First-principles data

formula  symmetry  case  functional  mean nearest-neighbour distance [Å]  Sb-site bond length averaged over the 4 nearest neighbours [Å]
tetragonal Na2LiSbSe4  I-4, #82  at the lattice parameters of Na2LiPSe4  HSE06  2.611  2.463